With PBE0-D3(BJ)//ωB97X-D3(BJ), we obtain for the gas-phase dissociative ionization e⁻ + RhMe(CO)4 → RhMe(CO)3⁺ + CO + 2 e⁻ (remark: not checked against measurements) a 0 K thermochemical limit for the reaction of 8.89 eV. With DFT (LDA), we obtain for wurtzite AlN with Zn on 12.5% of the cation sites and Ti on 12.5% of the cation sites (stress-free, one quasi-random Al36Zn6Ti6N48 cell) a clamped static relative permittivity perpendicular to the c axis of 9.78 and a low-frequency dielectric constant for E ∥ c, clamped cell of 12.68. Calculations on the gas-phase reaction MgCl(NH2) → MgCl + NH2 with a collision-limit estimate on CCSD(T)//PBE0-D3(BJ) (remark: not checked against measurements) yield a log₁₀ of the upper-bound high-pressure-limit rate coefficient in s⁻¹ at 200 °C of -21.1, a log₁₀ of the upper-bound high-pressure-limit rate coefficient in s⁻¹ at 300 °C of -14.4 and a log₁₀ of the upper-bound high-pressure-limit rate coefficient in s⁻¹ at 400 °C of -9.7. Calculations on an O atom (bonded to 3 In and 1 Ga; 2.09 Å from the defect) at interstitial H (charge -1; as a hydroxyl; nearest metals Zn at 2.5 Å, In at 2.6 Å, In at 2.6 Å, Ga at 2.7 Å and Zn at 2.9 Å) in amorphous multicomponent oxide with In, Ga and Zn cations in a mole ratio of 5:1:6 with HSE06 on r2SCAN geometries (remark: such values missed their lab check; a learned potential made the glass; it may ionize in a larger cell; metals trap two of the electrons, and in HSE06 such forms are almost never as stable as charge +1; the sign means little, as η is near 1) yield an electric quadrupole coupling constant C_Q of the O-17 nucleus of 1.86 MHz. With RPBE + dilute-defect thermodynamics, we obtain for Zr2Si [I4/mcm] (0.2 at.% excess Si) (remark: the same calculation in r2SCAN missed its lab check on diffusion in compounds) an in-plane (⟂ c) effective diffusion activation energy at 300 °C, Zr vacancy mechanism, including formation and migration terms of 4.31 eV. Calculations on an O vacancy holding one H in amorphous Ga-Zn oxide (Ga:Zn = 1:5) (charge -1, with H bonded to Zn at 1.61 Å, Ga at 1.84 Å, and 2.44 Å from the nearest O) with DFT (r2SCAN) (remark: a learned potential made the glass; this method's wavenumbers just missed their lab check) yield a highest harmonic wavenumber of H of 1655 cm^-1 and a Bader charge on H of -0.45 e. Calculations on a surface Ti atom (bonded to H and 3 O, and to 2 Cl and Mo of the adsorbate; 0.8 Å above the adsorbate-free surface's top heavy atom) beside intact adsorbed MoCl5 on (111) surface of TiN with a full oxygen overlayer where the next nitrogen layer would lie and hydrogen on every third oxygen atom (at a coverage of 1.08/nm²) with PBEsol ΔSCF on r2SCAN+rVV10 geometries (remark: its lab check passed, but had no case like this; an idealized termination; may be in another magnetic state; its calibration, in a metal, may not carry over; a bond of the surface opens; may include a change of magnetic state) yield a BE(Ti 2p3/2) relative to the Fermi edge with single-line experimental calibration of 455.06 eV. Calculations on an O atom (bonded to 1 In, 1 Ga and 2 Zn at 1.95 to 2.16 Å) in amorphous multicomponent oxide with In, Ga and Zn cations in a mole ratio of 2:1:2 (quenched, defect-free, sample ID 4) with r2SCAN with semicore states (remark: such values missed their lab check; a learned potential made the glass; the sign means little, as η is near 1) yield an electric quadrupole coupling constant C_Q of the O-17 nucleus of 1.66 MHz.